Calculated properties

Crystal; Space group; System; Theory; Enthalpy of formation [eV per atom]; measured
Ta8CoSi3; Cmme; -; r²SCAN; -0.50; -
Mg6CdZnO8; P4/mmm; -; r²SCAN; -2.51; -
Na2AlSi3ON5; Pc; -; r²SCAN; -1.52; -
NH4Lu2Be2F11; P6_3; -; r²SCAN; -3.02; -
Ta6C2N; P312; -; r²SCAN; -0.78; -
LuTc2SiC; Cmcm; -; r²SCAN; -0.57; -
ThPa3Hf2Si2N4; I-4m2; -; r²SCAN; -1.42; -
Mg2TiO4; Cmmm; -; r²SCAN; -3.11; Mg2TiO4 (Fd-3m): formation enthalpy -2164 kJ/mol (298 K)
η-Ti4Ni2O; -; -; r²SCAN; -1.15; -
SrLa4AcGa5HfO18; P1; no spin; r²SCAN; -3.06; -
CuAl2SiBS7; P3_1; -; r²SCAN; -0.77; -
NaBaTiSbO6; P4/nmm; -; r²SCAN; -2.56; -
BeZn2P2; I4_1/amd; -; r²SCAN; -0.26; -
Cs3ScNb2O8; P-3m1; -; r²SCAN; -2.80; -
W2Be; I4/mcm; -; r²SCAN; -0.10; -
Ba7SrPb4Ti4O24; R-3m; -; r²SCAN; -2.64; -
Y2(O2)3; R-3c; -; r²SCAN; -2.25; -
HfRuRhIn; F-43m; -; r²SCAN; -0.74; -
Ti6SnC3; P63/mmc; -; r²SCAN; -0.73; -
Ti2Ta4Ge2C3N; R-3m; -; r²SCAN; -0.83; -
Re6ZnAl2; I4/mmm; -; r²SCAN; -0.17; -
NaCl-type ZnS; -; -; r²SCAN; -0.67; ZnS (β, F-43m): formation enthalpy -203 kJ/mol
HfWC2; P6_3/mmc; -; r²SCAN; -0.61; -
Ti3P; Pnma; -; r²SCAN; -0.89; -
Tl3Sr2YO8; Pmc2_1; -; r²SCAN; -2.02; -
CoNi; Pmma; -; PBEsol; -0.01; -
ThAl; Cmcm; -; r²SCAN; -0.36; -
WC; R3m; -; r²SCAN; -0.05; WC (P-6m2): formation enthalpy -38.07 kJ/mol (298 K)
YCuGa3; I4mm; -; r²SCAN; -0.54; -
MgZnBe6O8; I-4m2; -; r²SCAN; -2.70; -
Hf9CdSn2; P4/mmm; -; r²SCAN; -0.18; -
CuBeAlSi2S7; P31; -; r²SCAN; -0.82; -